Calculated properties

According to HISS, the H_i defect in amorphous In-Ga-Sn-Zn oxide (In:Ga:Sn:Zn = 2:1:1:2) (145-atom cell, configuration 2) (remark: a learned potential made the glass; not checked against measurements) has a (+1/-1) transition level below the conduction band minimum (most stable site for each charge state, hydride only for charge -1) of -0.86 eV and an E_c − E(+1/-1), lowest-energy site for each charge state of -0.40 eV.
According to r2SCAN on r2SCAN+rVV10 geometries, a Mo atom (in Cl4MoO; bonded to O and 4 Cl, and to N and 2 Ta of the surface) of reacted MoOCl4 (split into Cl4Mo (on N and Ta) and O (on Ta)) on bare cubic TaN(100), distorted (coverage 0.65 per nm²) (remark: the thin slab distorts; the surface is metastable, as it has a lower form; other products may be lower) has a ground-state QTAIM charge of Mo of 1.38 e, a q_Bader(Mo) with the core hole (hole charge included) of 1.02 e and an adsorbate Bader electron gain in the core-hole state (overstates charge transfer) of 1.17.
According to TASK on r2SCAN geometries, rutile GeO2 (P42/mnm) with F on 3.12% of the O sites (2.2×10²¹ cm⁻³) (periodic array of neutral dopants, at the undoped r2SCAN lattice, no spin-orbit coupling) (remark: the same calculation in HSE06 missed its lab check) has a calculated dopant-induced band-gap change ΔE_g between host-derived band edges of -0.100 eV.
At the transition-state theory on PBEsol with r2SCAN+rVV10's prefactor level, a single Bi adatom at a B step (with a triangular microfacet) of Ir(111) (remark: the same calculation in r2SCAN+rVV10 missed its lab check on barriers) shows a per-path rate constant for hopping along the foot of the step at 25 °C of 24 s⁻¹, a per-path rate constant for hopping along the foot of the step at 100 °C of 3300 s⁻¹, a per-path rate constant for hopping along the foot of the step at 250 °C of 920000 s⁻¹ and a per-path rate constant for hopping along the foot of the step at 400 °C of 2.1e+07 s⁻¹.
According to r2SCAN+rVV10, Zn0.67Mg0.33O in the flat-layer P6_3/mmc-type hexagonal structure (planarity imposed), cation sites 4.17% occupied by Ce and 4.17% vacant for charge neutrality (zero stress, one Zn28Mg16Ce2O48 special quasirandom structure (SQS)) (remark: not checked against measurements) has an a of 3.460 Å and a lattice constant c of 4.389 Å.
At the r2SCAN+rVV10 level, the reaction Ge-S + H2S → Ge-SH + H-S of one molecule with one Ge-S bond in GeS2 (amorphous) (at one 2.42 Å Ge–S bond picked for a low product, with the attacked Ge bonded to 2 S, and the leaving S to 2 Ge at 89° to the bond, before the molecule arrives) (remark: a learned potential made the glass) shows a Bader charge on the attacked Ge atom of 0.89 e and an AIM charge on the departing sulfur atom of -0.76 e.
At the r2SCAN with half a core hole level, an O atom (neighbours Zn at 2.03 Å (which has 5 O), In at 2.06 Å (5 O), In at 2.14 Å (5 O), In at 2.34 Å (6 O)) in In-Ga-Zn oxide (amorphous, 5:1:6 metal atomic ratio) (defect-free, melt-quenched sample 5, broadened by 1 eV, energy scale aligned to the experimental peak of ZnO) (remark: such values missed their lab check; a learned potential made the glass) shows an O K-edge absorption threshold (taken at a cross-section of 0.25 Mb) of 531.66 eV, an O K-edge XAS centroid (528–548 eV) of 538.43 eV, an O K-edge XAS peak position (1st of 2 peaks) of 534.2 eV and an O K-edge NEXAFS peak energy (2nd peak out of 2) of 538.9 eV.
According to r2SCAN+rVV10 with HSE06 band edges, Gd on Zn's site in ZnTe (space group F-43m) (remark: this method missed its lab check) has a highest stable charge state of 1 e and a lowest stable charge state of -1 e.
At the CCSD(T)//ωB97X-D3(BJ) level, the reaction of InCl3 with H2O2 to form In(OOH)Cl2 and HCl in the gas phase shows a ΔH_rxn at 298 K of 71.5 kJ/mol.
According to LAK on r2SCAN geometries, Al-site-doped AlSb (F-43m) with 2.7×10²⁰ Cd atoms per cm³ (1.56% of that sublattice) (periodically arranged neutral impurities, cell dimensions from r2SCAN+rVV10 for the undoped crystal, no spin-orbit interaction) (remark: the same calculation in HSE06 missed its lab check) has an optical hole mass with E_F shifted rigidly in the undoped host bands to give the same hole count of 0.405 m₀ and an unscreened ħω_p (undoped host, rigid bands, same hole concentration) of 0.954 eV.
At the r2SCAN ΔSCF on r2SCAN+rVV10 geometries level, a C atom (in C2H3O2; bonded to 2 O and C, and to C of the surface) of reacted acetic acid (split into C2H3O2 (on C and Si) and H (on C)) on clean hexagonal 4H-SiC(11-20) (coverage = 0.93/nm2) (remark: other products may be lower) shows an E_B(C 1s) (adsorbate-free surface E_vac = 0, calibrated to one experimental line) of 293.41 eV, a ΔBE(C 1s) vs. the substrate peak of 5.60 eV, a C 1s core-level shift excluding final-state screening, relative to the same line of the substrate of 4.56 eV and a final-state relaxation term in BE(C 1s) − BE(substrate C 1s) of 1.04 eV.
At the r2SCAN+rVV10 level, Ga_1 on monolayer WSe2 (remark: this method missed its lab check on metal adatoms) shows an E_ads (vs. isolated atom, negative = bound) of -0.926 eV.